Ca$_{3}$CuPt$_{2}$ (space group Pnma, No. 62) by DFT (r2SCAN) -> average volume per atom 22.9 Å³ per atom